Calculations on a neutral missing Ba atom ($\mathrm{v_{Ba}}$) in BaHo$_{2}$O$_{5}$Pd (space group No. 127) (Ba-rich chemical potentials) with r²SCAN yield a defect formation energy of 7.74 eV.
Calculations on a neutral missing Ni atom ($\mathrm{v_{Ni}}$) in In$_{2}$Ni$_{9}$Zr (space group No. 166) (Wyckoff position 3b (0, 0, 0.5), in the Ni-rich limit) with r²SCAN yield a defect formation energy of 0.86 eV.
Calculations on a neutral missing As atom ($\mathrm{v_{As}}$) in As$_{2}$Ge (space group No. 55) (at (0.23, 0.54, 0), Wyckoff 4g, in the As-rich regime) with r²SCAN+rVV10 yield a defect formation energy of 1.89 eV.
Calculations on a neutral missing S atom ($\mathrm{v_{S}}$) in CdS$_{3}$Zn$_{2}$ (space group No. 9) (Wyckoff 4a, (x, y, z) = (0.14, 0.09, 0.39), S-rich chemical potentials) with r²SCAN yield a defect formation energy of 3.07 eV.
Calculations on a neutral missing Zr atom ($\mathrm{v_{Zr}}$) in PSe$_{5}$Zr$_{4}$ (space group No. 12) (Zr-rich chemical potentials, position 4i, (x, y, z) = (0.5, 0, 0.77)) with r²SCAN yield a defect formation energy of 3.20 eV.
With r²SCAN, we obtain for a neutral missing B atom ($\mathrm{v_{B}}$) in primitive tetragonal B$_{4}$Rh$_{4}$Y (B-rich chemical potentials) a defect formation energy of 0.86 eV.
Calculations on a neutral missing Al atom ($\mathrm{v_{Al}}$) in AgAlMg$_{2}$Te$_{4}$ (space group No. 121) (Al-rich chemical potentials) with r²SCAN+rVV10 yield a defect formation energy of 3.76 eV.
Calculations on a neutral missing Ta atom ($\mathrm{v_{Ta}}$) in Aurivillius-phase Bi$_{2}$O$_{9}$SrTa$_{2}$ (space group No. 36) (Ta-rich chemical potentials) with r²SCAN yield a defect formation energy of 15.37 eV.
Calculations on a neutral missing Sc atom ($\mathrm{v_{Sc}}$) in S$_{4}$Sc$_{2}$Sr (space group No. 62) (Wyckoff position 4c at (0.06, 0.25, 0.39), Sc-rich limit) with r²SCAN yield a defect formation energy of 8.55 eV.
Calculations on a neutral In vacancy in Ba4In2Te2S5 (space group P4/mbm) (In-rich) with r²SCAN+rVV10 yield a defect formation energy of 3.77 eV.
With r²SCAN, we obtain for a neutral missing Ba atom ($\mathrm{v_{Ba}}$) in BaPd$_{5}$ (space group No. 191) (Ba-rich chemical potentials) a defect formation energy of 4.87 eV.
With r²SCAN, we obtain for a neutral missing Ba atom ($\mathrm{v_{Ba}}$) in BaCu$_{8}$P$_{4}$ (space group No. 87) (Ba-rich chemical potentials) a defect formation energy of 3.77 eV.
With r²SCAN, we obtain for a neutral missing N atom ($\mathrm{v_{N}}$) in ordered Zr$_{0.25}$Ti$_{0.75}$N (space group No. 221) (Wyckoff position 1b (0.5, 0.5, 0.5), in the N-rich limit) a defect formation energy of 2.80 eV.
With r²SCAN+U, we obtain for a neutral missing F atom ($\mathrm{v_{F}}$) in Ba$_{2}$F$_{18}$Ni$_{7}$ (space group No. 2) (F-rich chemical potentials, position 2i, (x, y, z) = (0.32, 0.51, 0.47)) a defect formation energy of 5.27 eV.
Calculations on a neutral missing Hg atom ($\mathrm{v_{Hg}}$) in HgO$_{4}$W (space group No. 15) (Hg-rich chemical potentials) with r²SCAN yield a defect formation energy of 4.15 eV.
With r²SCAN, we obtain for a neutral missing Pd atom ($\mathrm{v_{Pd}}$) in FeSi-type GaPd (Pd-rich chemical potentials) a defect formation energy of 1.70 eV.
Calculations on a neutral missing Y atom ($\mathrm{v_{Y}}$) in CN$_{2}$Y$_{6}$ (space group No. 12) (Y-rich chemical potentials, position 4i, (x, y, z) = (0.3, 0, 0.37)) with r²SCAN+rVV10 yield a defect formation energy of 2.71 eV.
Calculations on a neutral missing Ir atom ($\mathrm{v_{Ir}}$) in FeHf$_{4}$Ir$_{3}$ (space group No. 139) (Wyckoff 4e, x = 0, y = 0, z = 0.25, iridium-rich growth conditions) with r²SCAN yield a defect formation energy of 1.66 eV.
With r²SCAN+rVV10, we obtain for a neutral missing S atom ($\mathrm{v_{S}}$) in Ba$_{2}$S$_{3}$ (space group No. 109) (Wyckoff position 8b (0, 0.32, 0.84), in the S-rich limit) a defect formation energy of 0.93 eV.
With r²SCAN, we obtain for a neutral missing Sb atom ($\mathrm{v_{Sb}}$) in Ga$_{3}$O$_{14}$SbSi$_{2}$Sr$_{3}$ (space group No. 150) (Sb-rich chemical potentials) a defect formation energy of 11.34 eV.
With r²SCAN, we obtain for a neutral missing Zr atom ($\mathrm{v_{Zr}}$) in GaNiZr (space group No. 189) (Zr-rich chemical potentials) a defect formation energy of 3.72 eV.
Calculations on a neutral missing Ni atom ($\mathrm{v_{Ni}}$) in sarcopside-type Ni$_{3}$O$_{8}$P$_{2}$ (Wyckoff 2a, (x, y, z) = (0, 0, 0), Ni-rich chemical potentials) with r²SCAN+U yield a defect formation energy of 5.24 eV.
Calculations on a neutral missing Al atom ($\mathrm{v_{Al}}$) in Al$_{8}$Cu$_{4}$Pr (space group No. 139) (Wyckoff position 8j (0.28, 0.5, 0), Al-rich limit) with r²SCAN yield a defect formation energy of 0.73 eV.
With r²SCAN, we obtain for a neutral missing Sm atom ($\mathrm{v_{Sm}}$) in DyHo$_{4}$Sm$_{3}$ (space group No. 31) (Wyckoff 2a, (x, y, z) = (0, 0.13, 0), Sm-rich chemical potentials) a defect formation energy of 2.01 eV.
With r²SCAN, we obtain for a neutral missing Mn atom ($\mathrm{v_{Mn}}$) in ordered Mn$_{2}$Ga$_{0.5}$Al$_{0.5}$ (space group No. 2) (Mn-rich chemical potentials, position 2i, (x, y, z) = (0.17, 0.84, 0.5)) a defect formation energy of 1.30 eV.
With r²SCAN, we obtain for a neutral O vacancy in Al2SiO4F2 (space group Pnma) (site 4c at 0.03 0.25 0.3, O-rich) a defect formation energy of 6.88 eV.
With r²SCAN, we obtain for a neutral missing Sn atom ($\mathrm{v_{Sn}}$) in ordered MgSn$_{0.5}$Si$_{0.5}$P$_{2}$ (space group No. 82) (Sn-rich chemical potentials) (remark: ends as P on Sn's site beside a vacancy of P) a defect formation energy of 2.91 eV.
With r²SCAN, we obtain for a neutral missing Ba atom ($\mathrm{v_{Ba}}$) in BaCu$_{2}$Se$_{2}$ (space group No. 62) (Ba-rich chemical potentials) a defect formation energy of 4.21 eV.
With r²SCAN, we obtain for a neutral Al vacancy in monoclinic AlNbO4 (space group C2/m) (Al-rich) a defect formation energy of 13.35 eV.
With r²SCAN, we obtain for a neutral missing Sr atom ($\mathrm{v_{Sr}}$) in CuPd$_{4}$Sb$_{3}$Sr$_{2}$ (space group No. 115) (Sr-rich chemical potentials) a defect formation energy of 3.80 eV.
With r²SCAN, we obtain for a neutral missing O atom ($\mathrm{v_{O}}$) in Ga$_{2}$O$_{7}$Sr$_{4}$ (space group No. 14) (Wyckoff 4e, x = 0.5, y = 0.68, z = 0.67, oxygen-rich growth conditions) a defect formation energy of 4.42 eV.
Calculations on a neutral missing Mn atom ($\mathrm{v_{Mn}}$) in Fe$_{3}$Mn (space group No. 194) (Mn-rich chemical potentials) with r²SCAN (remark: Another defect let the crystal relax to a form that is 8 meV per atom lower, so the crystal may be unstable, though in a metal so small a gain may come from the sampling of k-points) yield a defect formation energy of 1.78 eV.